formula & system & theory & remark & enthalpy of mixing from the two-dimensional end members VSSe and NbSSe of the same structure type [meV atom⁻¹] \\
\hline
NbVS$_2$Se$_2$ & 2D slab & MACE-MPA-0 (machine-learned potential) & doubtful: the cell and its end members may not have kept one structure & 15.22 \\
Nb$_3$VS$_4$Se$_4$ & 2D slab & RPBE & doubtful: it includes the strain energy of another functional's geometry & 0.720 \\